When NiCu2Al4 (space group I4/mmm, #139) is calculated with hybrid DFT (HSE06), the near-Fermi-level density of states (DOS, window half-width ≈ 0.2 eV) is 0.186 states/eV per atom.
When Sc6Al2CN (space group Fm-3m, #225) (ε_[111] = -1.2%, uniaxial) is calculated with MS1, the near-Fermi-level density of states (DOS, window half-width ≈ 0.2 eV) is 0.318 states/eV per atom, the energy relative to the unstrained structure is 1.918 meV per atom and the axial stress under uniaxial loading (tensile positive) is -2.501 GPa.
When ZrTiSe4 (space group P2/m, #10) ((100) plane strained biaxially by -3%) is calculated with rVV10, the near-Fermi-level density of states (DOS, window half-width ≈ 0.2 eV) is 0.244 states/eV per atom, the energy relative to the unstrained structure is 16.93 meV per atom and the mean in-plane normal stress in the tension-positive convention is -3.921 GPa.
We ran HSEsol on Fe2Co3Sn (space group P-3m1) and found that its near-Fermi-level density of states (DOS, window half-width ≈ 0.2 eV) is 0.118 states/eV per atom, its DOS spin polarization near E_F is 93.51 %, its Voigt–Reuss–Hill shear modulus is 104.7 GPa, its isotropic Young's modulus in the Voigt–Reuss–Hill (VRH) scheme is 264.7 GPa, its C11 is 347.5 GPa and its C12 is 114.9 GPa.
When PtBiTe (space group Pmn21, #31) (ε_[001] = +2.4%, uniaxial) is calculated with DFT (PBEsol), the near-Fermi-level density of states (DOS, window half-width ≈ 0.2 eV) is 0.537 states/eV per atom, the energy relative to the unstrained structure is 4.284 meV per atom and the axial stress under uniaxial loading (tensile positive) is 2.160 GPa.
When scandium digermanide (space group Cmcm, #63) is calculated with mBEEF, the near-Fermi-level density of states (DOS, window half-width ≈ 0.2 eV) is 0.370 states/eV per atom.
When TiZrSeTe3 (space group P3m1, #156) (lattice fixed to that of TiMoSeTe3) is calculated with MS1, the near-Fermi-level density of states (DOS, window half-width ≈ 0.2 eV) is 0.445 states/eV per atom.
We ran PBEsol+D3 on InGa2AsSb2 (space group P3m1) and found that its near-Fermi-level density of states (DOS, window half-width ≈ 0.2 eV) is 0.071 states/eV per atom.
When SnGe7C2 (space group I-4m2, #119) ((100) plane strained biaxially by +1%) is calculated with DFT (PBEsol) (remark: doubtful), the near-Fermi-level density of states (DOS, window half-width ≈ 0.2 eV) is 0.178 states/eV per atom.
When RuCo2Ag (space group P3m1, #156) (9 GPa) is calculated with DFT (LDA), the near-Fermi-level density of states (DOS, window half-width ≈ 0.2 eV) is 0.950 states/eV per atom, the average v_F is 3.151 10⁵ m/s, the DOS spin polarization near E_F is -1.79 % and the maximum local spin moment is 1.586 μ_B.
We ran DFT (PBEsol) on Ti3Ir2NiAl3 (space group P-62m, #189) and found that its near-Fermi-level density of states (DOS, window half-width ≈ 0.2 eV) is 0.389 states/eV per atom, its Voigt–Reuss–Hill shear modulus is 90.61 GPa, its isotropic Young's modulus in the Voigt–Reuss–Hill (VRH) scheme is 233.3 GPa, its C11 is 306.4 GPa, its C12 is 137.8 GPa and its C13 is 125.0 GPa.
When NbW2Au3 (space group P4/mmm, #123) is calculated with vdW-DF3-opt2, the near-Fermi-level density of states (DOS, window half-width ≈ 0.2 eV) is 0.826 states/eV per atom.
We ran AM05 on TiNbMoCu (space group F-43m, #216) ((001) plane strained biaxially by -0.5%) and found that its near-Fermi-level density of states (DOS, window half-width ≈ 0.2 eV) is 0.994 states/eV per atom, its average v_F is 3.401 10⁵ m/s, its energy relative to the unstrained structure is 0.383 meV per atom and its mean in-plane normal stress in the tension-positive convention is -0.748 GPa.
When HgGaSTe (space group P-3m1, #164) is calculated with HSE06+D3(BJ), the near-Fermi-level density of states (DOS, window half-width ≈ 0.2 eV) is 0.181 states/eV per atom.
When V2MoAl (space group Ama2, #40) is calculated with DFT (PBEsol), the near-Fermi-level density of states (DOS, window half-width ≈ 0.2 eV) is 1.294 states/eV per atom, the Voigt–Reuss–Hill shear modulus is 56.55 GPa, the isotropic Young's modulus in the Voigt–Reuss–Hill (VRH) scheme is 154.6 GPa, the ν_VRH is 0.367, the longitudinal sound velocity v_l (polycrystalline) is 6.329 km s⁻¹ and the v_t (polycrystal) is 2.903 km s⁻¹.
When HfZr4Ag (space group P4/mmm, #123) is calculated with DFT (r2SCAN), the near-Fermi-level density of states (DOS, window half-width ≈ 0.2 eV) is 1.058 states/eV per atom, the orientationally averaged unscreened plasma frequency is 3.790 eV, the bare in-plane plasma frequency ω_p,ab is 4.239 eV, the ρ_0λ averaged over transport directions is 12.34 10⁻¹⁶ Ω m², the (ρλ)_ab is 9.533 10⁻¹⁶ Ω m² and the ρλ along the c-axis is 29.96 10⁻¹⁶ Ω m².